We ran r²SCAN ΔSCF on r²SCAN+rVV10 geometries on a Hf atom (in C6H18HfN3; bonded to 3 N, and to 3 Al of the surface) of the adsorbed product of the step Hf(NMe2)4 → Hf(NMe2)3* + NMe2* on pristine Al(111) (0.91 nm⁻² coverage) (remark: not checked against measurements; the product may have lower forms; less sure for a transition metal in a compound) and found that its core-level Hf 4f7/2 binding-energy shift (relative to Hf bonded to 4 N in gaseous Hf(NMe2)4, after adding the adsorbate-free surface's work function) is -0.77 eV, its initial-state part of the Hf 4f7/2 shift (relative to Hf bonded to 4 N in gaseous Hf(NMe2)4, after adding the adsorbate-free surface's work function) is 1.76 eV and its final-state (screening) part of the Hf 4f7/2 shift (relative to Hf bonded to 4 N in gaseous Hf(NMe2)4, after adding the adsorbate-free surface's work function) is -2.53 eV.

When monoclinic (P21/c) Hf0.5Zr0.5O2 with Zn on 6.25% of the cation sites and compensating vacancies on 3.12% of the O sites (stress-free, one quasi-random Hf15Zr15Zn2O62 cell) is calculated with r²SCAN+rVV10 (remark: not checked against measurements), the mean optical dielectric constant is 4.64.

We ran a collision-limit estimate on PBE0-D3(BJ) on the gas-phase reaction AlEt3(PMe3) → AlEt3 + PMe3 (remark: not checked against measurements) and found that its upper limit of log10 k∞ (k∞ in s⁻¹) at 200 °C is 7.3, its upper limit of log10 k∞ (k∞ in s⁻¹) at 300 °C is 9.3 and its upper limit of log10 k∞ (k∞ in s⁻¹) at 400 °C is 10.7.

We ran HSE06 ΔSCF on r²SCAN+rVV10 geometries on an F atom (in F3S; bonded to S; F-S 1.61 Å) of reacted SF6 (split into F3S (on Si) and 3 × F (on Si)) on clean Si(100)-p(2×2) surface with asymmetric dimers (0.85 nm⁻² coverage) (remark: its lab check passed, but had no case like this; other products may be lower; less sure, as electrons probably drifted into a level that the hole pulls down) and found that its F 1s core ionization energy (relative to the vacuum level of the surface with no adsorbate, calibrated using one experimental peak) is 691.30 eV.

When the reaction MoO2Cl* + H2 → MoHO2* + HCl on amorphous Ta2O5 with 4.7 OH per nm², carrying the product of O-H* + MoO2Cl2 → O-MoO2Cl* + HCl (supercell area of 1.27 nm²) is calculated with ωB97M-V//r²SCAN+rVV10 (remark: not checked against measurements; one patch of a glass that a learned potential made; the precursor's own reaction is doubtful; the reference surface relaxed to a lower form; the slab has a lower form), the surface reaction barrier starting from the adsorbed state is 1.57 eV, the TS energy relative to separated reactants is 1.48 eV, the reaction energy from the separated reactants to the adsorbed products is 1.03 eV, the E(separated products) − E(separated reactants) is 1.26 eV and the reaction energy for desorption of the gaseous product is 0.23 eV.

When a W atom (bonded to 13 W at 2.51 to 3.17 Å; 2.3 Å into the electrode from the electrode's outer plane) in a stack of amorphous HfO2 sandwiched between W(110) electrodes with 6.2 additional O atoms/nm² is calculated with r²SCAN (remark: one small model of the interface; the stack has a lower, rebuilt form), the ground-state Bader charge of W is 0.08 e.

We ran r²SCAN+rVV10 on the reaction SiHCl(g) → SiHCl* (addition to dangling bonds; one Si atom bonds to the bare site) at a bare C atom at a step's edge on 4H-polytype SiC, (0001) surface with bilayer steps, remaining dangling bonds terminated by H (H bonded to a neighbouring C, A = 2.62 nm² per cell) (remark: not checked against measurements) and found that its reaction energy ΔE, separated reactants → product is -2.53 eV.

When the gas-phase dissociation EtNH2⁺ → CH2NH2⁺ + CH3 (parent molecule: ethylamine) is calculated with ωB97M-V//ωB97X-D3(BJ) (remark: not checked against measurements), the fragmentation energy at 0 K is 0.99 eV.

When the reaction Ru(PhEt)(Et-chd) → C16H21Ru* + H* (by C-H scission; Ru(PhEt)(Et-chd) = (1-ethyl-1,4-cyclohexadiene)(ethylbenzene)ruthenium) on Cu2O(100) surface bearing 5.6 bridging OH groups per nm², representing the native oxide of copper (supercell area of 1.43 nm²) is calculated with HSE06-D3(BJ)//r²SCAN+rVV10 (remark: not checked against measurements), the reaction energy from the separated reactants to the adsorbed products is 0.16 eV.

When a MoS2/WS2/MoS2 trilayer with AbA BcB CaC stacking (bottom to top) (registry given bottom first, anions in caps, strained to a shared lattice constant a) is calculated with r²SCAN+rVV10 (remark: not checked against measurements), the wavefunction weight on layer 2 from the bottom at the conduction band edge Ec is 0.00 % and the wavefunction weight on layer 3 from the bottom at the conduction band edge Ec is 0.00 %.

We ran r²SCAN on HSE06 geometries on Ga on Hf's site in HfZrO4 (space group Pc) (polar orthorhombic phase, Hf and Zr in alternate (001) planes, charge -2, spin 1/2, about C1 symmetry, nucleus: O with 1 Ga at 1.96 Å, 1 Hf at 2.07 Å and 1 Zr at 2.09 Å, 1.96 Å from the atom with the most spin) (remark: this charge is never the stable one) and found that its net spin within the atom's Voronoi cell is 0.064 electrons.

We ran B2GP-PLYP-D3(BJ)//ωB97X-D3(BJ) on H atom loss from gaseous SiHF2I to form SiF2I (remark: not checked against measurements) and found that its bond cleavage energy at 0 K is 3.86 eV.

When W on Y's site in rhombohedral YOF (space group R-3m) is calculated with r²SCAN with HSE06 band edges (remark: spin-orbit coupling matters here, and is left out; less sure for a partly filled d or f shell; the host's gap may be too narrow), the (-1/-2) CTL above the VBM is 5.36 eV and the (-1/-2) CTL below the CBM is 1.28 eV.

When the reaction CH3CH* → CH2CH* + H* on Co(0001) is calculated with rev-vdW-DF2, the TS C···H distance (bond cleavage) is 1.52 angstrom, the magnitude of the TS imaginary frequency with the slab atoms held fixed is 891 cm-1, the net Bader charge of the adsorbate at the transition state is -0.50 e and the zero-point energy correction to the forward activation energy is -0.12 eV.

When loss of one Br atom from adsorbed SiBr3N(CH3)2 to the surface, forming SiBr2N(CH3)2* and Br*, on Si-terminated WSi2(112) in the tetragonal phase is calculated with harmonic transition-state theory on RPBE//rev-vdW-DF2, the log10 of the reverse rate constant in s⁻¹ at 300 °C, per site at unit coverages is -5.8 and the log₁₀ of the surface reaction probability per collision from the gas phase at 300 °C is -15.8.

When the fragmentation of surface-bound Mo(NH3)(CO)5 into surface-bound Mo(NH3)(CO)4 and CO on the (001) face of beta-Mo2N terminated by molybdenum and nitrogen is calculated with optB88-vdW//rev-vdW-DF2 (remark: the same calculation in rev-vdW-DF2 missed its lab check; an earlier saddle may be higher; the saddle is mainly another motion than the bond's breaking), the ETS − EIS, with the adsorbed reactant as initial state is 0.52 eV.